CsSn2Br5 (I4/mcm) (-1.5% uniaxial strain along [110]) was studied in DFT (PBEsol), where its energy relative to the unstrained cell equals 0.821 meV/atom and its uniaxial stress, positive in tension equals -0.510 GPa. Within MS-PBEl, Al8C2S7O (Cm) (+0.75% biaxial strain in the (010) plane) is found to have an energy relative to the unstrained cell of 0.700 meV/atom and a mean in-plane stress, positive in tension of 0.850 GPa. Within SevenNet-l3i5 (machine-learned potential), TiCo6Al6 (Immm) (+2% biaxial strain parallel to (001)) is found to have an energy relative to the unstrained cell of 8.088 meV/atom and a mean in-plane stress, positive in tension of 4.847 GPa. NaLaTi2O6 (P4/mmm) (-1% biaxial strain parallel to (100)) was studied in r2SCAN meta-GGA, where its energy relative to the unstrained cell equals 3.224 meV/atom and its mean in-plane stress, positive in tension equals -4.264 GPa. C14H14N4O4 (P-1) (-1.5% biaxial strain in the (001) plane) was studied in r2SCAN+D3(BJ), where its energy relative to the unstrained cell equals 0.246 meV/atom and its mean in-plane stress, positive in tension equals -0.285 GPa. Ni12AlAgCu2 (P-1) (+3% biaxial strain in the (010) plane, other dimensions held) was studied in EAM (force field), where its energy relative to the unstrained cell equals 16.92 meV/atom and its mean in-plane stress, positive in tension equals 6.819 GPa. Within PET-OMat-S (machine-learned potential), MnCo4Ga3 (Pmmm) (+2.4% biaxial strain parallel to (100)) is found to have an energy relative to the unstrained cell of 7.400 meV/atom and a mean in-plane stress, positive in tension of 4.246 GPa. C11b NbSi2 (+2.25% [100]/[001] shear strain) was studied in CHGNet 0.3.0 (machine-learned potential), where its energy relative to the unstrained cell equals -3.019 meV/atom and its shear stress equals -0.842 GPa. Within PET-OMAD-S (machine-learned potential), Hg4ZnSeTe4 (I-4m2) (+1% biaxial strain parallel to (001)) is found to have an energy relative to the unstrained cell of 0.755 meV/atom and a mean in-plane stress, positive in tension of 0.378 GPa. Within SevenNet-0+D3(BJ) (machine-learned potential), SiO2 (P21/c) (-2% biaxial strain in the (001) plane) (remark: doubtful) is found to have an energy relative to the unstrained cell of 1.914 meV/atom and a mean in-plane stress, positive in tension of -1.049 GPa. NbSi2O6 (P-31m) (ε_[0001] = +0.75%, uniaxial) was studied in PET-MAD-S 1.6 (machine-learned potential), where its energy relative to the unstrained cell equals 0.530 meV/atom and its uniaxial stress, positive in tension equals 2.386 GPa. Within r2SCAN+rVV10, GeSb6S10 (R-3m) (+3% biaxial strain parallel to (0001)) is found to have an energy relative to the unstrained cell of 14.69 meV/atom and a mean in-plane stress, positive in tension of 3.239 GPa.